First-principles data

Task: estimate the PBEsol on rescaled r2SCAN geometries (VASP) result for Al replacing Si at the coherent twin interface with (111) twin plane in Si (No. 227) (charge -1, relative to its site in the bulk) (remark: not checked against measurements).
Answer: site energy (1.2 Å from the fault's middle, in hexagonal stacking) -0.023 eV and site energy (2.0 Å from the fault's middle, in cubic stacking) -0.016 eV

Q: What does HSE06 (partly with r2SCAN force constants) + T-matrix and Boltzmann transport give for a Mg interstitial in β-Si3N4 (No. 176) (charge +2, no free-carrier scattering, averaged over directions) (remark: the same calculation in r2SCAN missed its lab check on dopants that give free carriers; the defect's scattering is probably a little low; this method makes the pure crystal's conductivity far too high; a defect's relative effect may be much too large; rough, as an atom is too loosely held to be harmonic)?
A: The threshold defect concentration (lowering the lattice thermal conductivity at 300 K by 10%) is 2.2e+19 cm⁻³ and the threshold defect concentration (lowering the lattice thermal conductivity at 300 K by 50%) is 3.1e+20 cm⁻³.

Task: estimate the r2SCAN on HSE06 geometries result for interstitial Fe in monoclinic HfO2 (P21/c) (charge 0, spin 1, about C1 symmetry, nucleus: O with 1 Fe at 2.04 Å and 4 Hf at 2.16 to 2.32 Å, 2.04 Å from the atom with the most spin) (remark: in a test radical the isotropic part was over 25% off the all-electron value).
Answer: isotropic ¹⁷O hyperfine coupling a -9.46 MHz and axial ¹⁷O hyperfine coupling b (A∥ = a + 2b) -0.91 MHz

Q: What does HSE06-D3(BJ)//r2SCAN+rVV10 give for the reaction Mo(CO)6 → Mo(CO)5* + CO at a full inhibitor layer of butylphosphonic acid (bound by BuPO3H2 + OH* → PC4H10O3* + H2O; 5.4 per nm²) on a-Al2O3 with an OH site density of 7.2 sites/nm² (1.11 nm² cell) (remark: not checked against measurements; a structure isn't fully relaxed; from a constrained structure, not a true saddle; one patch of a glass that a learned potential made; the reference layer relaxed to a lower form; the slab has a lower form)?
A: The transition-state energy (relative to the separated reactants) is 12.25 eV and the activation barrier (from the adsorbed state) is 12.74 eV.

Q: What does HISS give for N on O's site in amorphous In-Ga oxide (In:Ga = 1:5) (at an O site originally bonded to Ga at 1.87 Å, Ga at 1.91 Å, Ga at 1.92 Å, Fermi level at the conduction band minimum, against ½N2 and ½O2) (remark: a learned potential made the glass; not checked against measurements, and a related check on crystals missed; one site in one model)?
A: The formation energy (charge +1) is 5.75 eV and the formation energy (charge -1) is 3.41 eV.

Q: What does DFT-r2SCAN give for wurtzite AlN containing 8.33 at.% lanthanum relative to total cations (stress-free, one quasi-random Al44La4N48 cell, single domain) (remark: not checked against measurements)?
A: The piezoelectric constant e33 is 1.45 C/m², the piezoelectric constant e31 is -0.56 C/m², the piezoelectric constant e15 is -0.42 C/m² and the piezoelectric constant e31,f of a clamped film is -1.02 C/m².

Task: estimate the r2SCAN+rVV10 result for S_Sn in free-standing puckered monolayer SnS (remark: the same atoms are lower as another defect; one charge is never the lowest in HSE06 (negative U); such values missed their lab check).
Answer: transition level above valence band (+1/0) -0.04 eV, transition level below conduction band (+1/0) 1.91 eV, transition level relative to the vacuum level (+1/0) -4.99 eV, transition level above valence band (0/-1) 0.75 eV, transition level below conduction band (0/-1) 1.12 eV and transition level relative to the vacuum level (0/-1) -4.21 eV

Task: estimate the r2SCAN+rVV10 result for wurtzite Al0.75Sc0.25N containing 4.17 at.% lanthanum relative to total cations (stress-free, one quasi-random Al34Sc12La2N48 cell, single domain) (remark: this method missed its lab check).
Answer: piezoelectric constant d33 13.2 pm/V, piezoelectric constant d31 -5.2 pm/V, piezoelectric constant d15 -4.0 pm/V and piezoelectric constant d33,f of a clamped film (along c) 8.14 pm/V

Task: estimate the r2SCAN-D4/SMD//B3LYP-D4 result for the aqueous oxidation of the Si-Si bond of Si(SiH3)(OH)F-SiH3 (a cluster model of silicon) by peracetic acid (3 further explicit waters, etchant at 1 mol/L, multistep oxidation) (remark: this method missed its lab check).
Answer: Gibbs energy barrier at 25 °C (largest rise from the reactants or any minimum reached first) 33.7 kJ/mol and log10 of the Eyring rate per bond in s⁻¹ (25 °C, 1 mol/L of etchant) 6.9

Task: estimate the r2SCAN + one-dimensional multiphonon theory with HSE06 coupling result for As replacing Ga in wurtzite GaN (No. 186) (net spin 0 μB at charge +2 and 1 μB at charge +1) (remark: one charge is never the lowest (negative U); other routes probably dominate; such values missed their lab check badly, and real capture can be far faster).
Answer: direct multiphonon capture cross-section at 300 K (hole capture at charge +1) 7.6e-23 cm²

Task: estimate the DFT-r2SCAN result for DB_Si (Ge2O back-bond configuration) near the Si0.75Ge0.25(001)/SiO2/HfO2 interface (Si0.75Ge0.25 at the in-plane lattice constant of Si) (0.4 Å into the Si0.75Ge0.25 from interface 4, the lower (001) face of Si0.75Ge0.25 against SiO2, total charge 0, reaction: among the atoms of Si-H + HCl, a step that breaks Si-H, O-H and Hf-Cl and forms Si-Cl and H-H) (remark: one path at one site in one model; a more direct path may be much lower; not checked against measurements).
Answer: forward barrier 2.08 eV

Task: estimate the ωB97M-V//ωB97X-D3(BJ) result for the gas-phase ion-pair formation e⁻ + SiPh(OMe) → Si(OMe)⁺ + Ph⁻ + e⁻ (remark: not checked against measurements).
Answer: thermochemical threshold energy at 0 K 8.65 eV

Task: estimate the RPBE-D3(0) on r2SCAN+rVV10 geometries result for one Cl2 molecule on free-standing monolayer h-BN with a ten-atom hole (two fused rings) whose 8 rim atoms each carry one H (the relaxed defect's two sides differ, and one is called the upper) (remark: r2SCAN+rVV10 missed its lab check on the few such cases measured; the molecule can also react with the sheet; partly strain, at r2SCAN+rVV10's lattice constant; only a gas that has settled in a well meets a barrier).
Answer: energy relative to the free gas (at the transition state for passing through) -0.071 eV

Q: What does rev-vdW-DF2 give for Pt_5 on single-layer WSe2 (lowest form found, unreacted with the surface) (remark: the same calculation in r2SCAN+rVV10 missed its lab check; a cluster changed between flat and heaped in this method; the flat form may be barely stable, or a saddle)?
A: The binding energy per atom against isolated adatoms (positive if bound) is 1.12 eV, the energy to detach one atom as an isolated adatom is 1.37 eV, the energy per atom relative to the bulk metal is 2.11 eV and the energy to split into adsorbed clusters of 3 and 2 atoms is 2.85 eV.

Task: estimate the r2SCAN+rVV10 result for wurtzite Ga0.75Sc0.25N containing 33.3 at.% aluminum relative to total cations (stress-free, one quasi-random Ga20Al16Sc12N48 cell) (remark: this method missed its lab check).
Answer: optical permittivity perpendicular to c 5.26 and optical permittivity along c 5.45

Task: estimate the ωB97M-V//r2SCAN+rVV10 result for the etch step *Ti + *OH + HF(g) + HF(g) → *Ti-F + HF(g) + H2O(g) (HF turning OH into H2O, with a second HF as the proton's relay) on hydroxylated anatase TiO2(001), with 4.7 terminal OH per nm² (1.28 nm² cell) (remark: not checked against measurements).
Answer: activation barrier (from the adsorbed state) 0.43 eV and transition-state energy (relative to the separated reactants) -0.65 eV